Ca$_{3}$Ir$_{2}$Si$_{4}$ (space group C2/m), neutral iridium antisite on the silicon site (next to 3 Ir), 27-atom cell by HISS => D(E) averaged from about 0.4 eV below to about 0.4 eV above E$_{F}$ 0.327 states/eV per atom
Y8BTe4Se3 (space group R-3m), P substituting for Te (site 1 of 2), 1 in 8 by PBEsol => D(E) averaged from about 0.4 eV below to about 0.4 eV above E$_{F}$ 0.337 states/eV per atom
beta-CoAl, nickel substituting for cobalt, 1 in 16 by MS-B86bl => D(E) averaged from about 0.4 eV below to about 0.4 eV above E$_{F}$ 0.511 states/eV per atom
Fe7Co (space group P-6m2) by vdW-DF3-opt1 (remark: doubtful: the cells may be in different spin or electronic states, so their differences needn't come from the stated change) => D(E) averaged from about 0.4 eV below to about 0.4 eV above E$_{F}$ 1.375 states/eV per atom